{"compound": "K2Zn2O3", "space_group": "P21/c", "system": "interstitial Li", "method": "a hydrogen-like model (on r2SCAN's band mass)", "remark": "a hydrogen-like estimate", "depth of the donor charge transition level from the CBM [eV]": 0.04, "deepest defect energy level (above the VBM or below the CBM, whichever is closer) [eV]": 0.04}
{"compound": "InS", "space_group": "I4/mmm", "system": "interstitial Mg", "method": "a hydrogen-like model (on r2SCAN's band mass)", "remark": "a hydrogen-like estimate", "depth of the donor charge transition level from the CBM [eV]": 0.00, "deepest defect energy level (above the VBM or below the CBM, whichever is closer) [eV]": 0.00}